Q: What does DD-RSH-CAM give for oxygen-site sulfur (S_O) in polar orthorhombic hafnium oxide (Pca21) (on the 4a site with 3 Hf + 1 O neighbours at a mean 2.21 Å) (remark: this charge state isn't settled)?
A: The distance from the S atom to its nearest neighbour, O (charge +4) is 1.56 Å, the displacement of the S atom from the lattice site (charge +4) is 1.22 Å, the distance from the S atom to its nearest neighbour, O (charge +2) is 1.65 Å, the displacement of the S atom from the lattice site (charge +2) is 0.25 Å, the distance from the S atom to its nearest neighbour, Hf (charge 0) is 2.35 Å and the displacement of the S atom from the lattice site (charge 0) is 0.42 Å.

Task: estimate the r2SCAN result for oxygen-site sulfur (S_O) in ordered PbZr0.5Ti0.5O3 (R3m) (on the 9b site with 1 Ti + 1 Zr neighbours at a mean 2.05 Å).
Answer: distance from the S atom to its nearest neighbour, O (charge +6) 1.52 Å, displacement of the S atom from the lattice site (charge +6) 2.06 Å, distance from the S atom to its nearest neighbour, Ti (charge 0) 2.30 Å and displacement of the S atom from the lattice site (charge 0) 0.21 Å

Q: What does HSE06 give for oxygen-site sulfur (S_O) in LiNbO3-type lithium tantalate?
A: The distance from the S atom to its nearest neighbour, O (charge +4) is 1.60 Å, the displacement of the S atom from the lattice site (charge +4) is 1.46 Å, the distance from the S atom to its nearest neighbour, O (charge +2) is 1.67 Å, the displacement of the S atom from the lattice site (charge +2) is 0.76 Å, the distance from the S atom to its nearest neighbour, Li (charge 0) is 2.19 Å and the displacement of the S atom from the lattice site (charge 0) is 0.39 Å.

Q: What does HSE06 give for oxygen-site sulfur (S_O) in tetragonal perovskite lead titanate (on the 1b site with 1 Ti neighbours at a mean 1.76 Å)?
A: The distance from the S atom to its nearest neighbour, O (charge +6) is 1.51 Å, the displacement of the S atom from the lattice site (charge +6) is 2.08 Å, the distance from the S atom to its nearest neighbour, Ti (charge 0) is 2.27 Å and the displacement of the S atom from the lattice site (charge 0) is 0.04 Å.

Q: What does HSE06 give for S on O's site in rutile GeO2 (P42/mnm)?
A: The distance from the S atom to its nearest neighbour, O (charge +2) is 1.65 Å, the displacement of the S atom from the lattice site (charge +2) is 0.58 Å, the distance from the S atom to its nearest neighbour, Ge (charge +1) is 2.17 Å, the displacement of the S atom from the lattice site (charge +1) is 0.10 Å, the distance from the S atom to its nearest neighbour, Ge (charge 0) is 2.11 Å and the displacement of the S atom from the lattice site (charge 0) is 0.30 Å.

Task: estimate the HSE06 result for S on O's site in B-Ta2O5 (C2/c) (on the 4e site with 2 Ta neighbours at a mean 1.91 Å).
Answer: distance from the S atom to its nearest neighbour, O (charge +6) 1.53 Å, displacement of the S atom from the lattice site (charge +6) 2.07 Å, distance from the S atom to its nearest neighbour, Ta (charge 0) 2.33 Å, displacement of the S atom from the lattice site (charge 0) 0.58 Å, distance from the S atom to its nearest neighbour, Ta (charge -1) 2.31 Å and displacement of the S atom from the lattice site (charge -1) 0.67 Å

Task: estimate the HSE06 result for oxygen-site sulfur (S_O) in zincite (zinc oxide) (remark: this charge state isn't settled).
Answer: distance from the S atom to its nearest neighbour, O (charge +2) 1.70 Å, displacement of the S atom from the lattice site (charge +2) 0.48 Å, distance from the S atom to its nearest neighbour, Zn (charge 0) 2.23 Å and displacement of the S atom from the lattice site (charge 0) 0.04 Å

Task: estimate the HSE06 result for oxygen-site sulfur (S_O) in cubic dysprosium oxide.
Answer: distance from the S atom to its nearest neighbour, O (charge +6) 1.52 Å, displacement of the S atom from the lattice site (charge +6) 2.40 Å, distance from the S atom to its nearest neighbour, O (charge +4) 1.61 Å, displacement of the S atom from the lattice site (charge +4) 2.20 Å, distance from the S atom to its nearest neighbour, O (charge +2) 1.70 Å and displacement of the S atom from the lattice site (charge +2) 1.34 Å

Q: What does DD-RSH-CAM give for fluorine-site sulfur (S_F) in trigonal yttrium oxyfluoride?
A: The distance from the S atom to its nearest neighbour, O (charge +5) is 1.52 Å, the displacement of the S atom from the lattice site (charge +5) is 2.25 Å, the distance from the S atom to its nearest neighbour, O (charge +1) is 1.69 Å, the displacement of the S atom from the lattice site (charge +1) is 0.69 Å, the distance from the S atom to its nearest neighbour, Y (charge -1) is 2.53 Å and the displacement of the S atom from the lattice site (charge -1) is 0.11 Å.